Simulation summary

Q: What does HSE give for a (100)-oriented ordered BaS0.2Se0.8 surface in Immm, no. 71 (d_slab = 6.9 Å)?
A: The calculated Eg^dir is 1.900 eV.

Q: What does GGA-PBEsol give for the (100) surface of orthorhombic LaYO3 in Pnma (6.0 Å film)?
A: The calculated Eg^dir is 3.104 eV.